Crystal & Space group & Theory & Shear modulus [GPa] & Young's modulus [GPa] & measured \\
\hline
Ir₂Pt₃P₁₀ & No. 14 & r2SCAN & 132 & 323 & - \\
LiF & Fm-3m & r2SCAN & 58 & 139 & shear modulus 45 GPa, Young's modulus 116 GPa (cubic, polycrystal, 293 K) \\